Calculated properties

## dicobalt hexacarbonyl tert-butylacetylene adsorbed on hydroxylated monoclinic ZrO2(-111), with 4.5 bridging OH per nm², undissociated, 0.75 molecules/nm²
r2SCAN+rVV10 results
remark: at best metastable, as a reacted form is lower in r2SCAN+rVV10
net Bader charge on the adsorbate: -0.04 e
vacuum level shift on adsorption: -0.14 eV

## gas-phase dissociative electron attachment e⁻ + TiCp(OMe)3 → TiCp(OMe)2 + OCH3⁻
PBE0-D3(BJ)//ωB97X-D3(BJ) results
remark: not checked against measurements
thermochemical threshold energy at 0 K: 1.98 eV

## an isolated pair of neutral Ge and Y atoms, lowest electronic state found, spin-unrestricted
scalar-relativistic r2SCAN results
expectation value of S² (2.2 Å apart): 0.78

## vacancy-compensated La-doped Pca2₁ Hf0.5Zr0.5O2, La on 6.25% of cation sites and vacancies on 1.56% of O sites, (111) film, in-plane biaxial strain -1%, a single quasi-random Hf15Zr15La2O63 configuration
r2SCAN+rVV10 results
mean Born effective charge of La: 4.32 e
mean Born effective charge of Hf: 5.23 e
mean Born effective charge of Zr: 5.29 e
mean Born effective charge of O: -2.64 e